Mo2 Ta1 (P4/nmm) by OFR2 (remark: doubtful: it includes the strain energy of another functional's geometry) → formation energy -0.1 eV atom⁻¹
TiRuTe (F-43m) by r2SCAN → atomic volume 19 Å^3/atom